Computed values

β-Si$_{3}$N$_{4}$, V$_{N}$-Si$_{N}$, charge state -2, at the N site coordinated by 3 Si at 1.73–1.74 Å by r²SCAN (remark: such values missed their lab check) → initial-state N 1s core-level binding energy shift relative to the pristine crystal for an atom 2.7 Å from the defect center -1.82 eV, initial-state N 1s core-level binding energy shift relative to the pristine crystal for an atom 2.8 Å from the defect center -0.85 eV, initial-state N 1s core-level binding energy shift relative to the pristine crystal for an atom 2.9 Å from the defect center -1.45 eV, initial-state N 1s core-level binding energy shift relative to pristine bulk for an atom 3.3 Å from the defect center (3rd highest value among 3 inequivalent site types at that distance) -1.26 eV, N 1s BE shift vs. defect-free bulk in the initial-state approximation (single atom 3.3 Å from the defect centre, 2nd highest in value of 3 environments at this distance) -1.08 eV, nitrogen 1s initial-state core-level shift (CLS) in binding energy with respect to the pristine crystal, for the one atom with the highest value among 3 inequivalent types 3.3 Å from the center of the defect -0.85 eV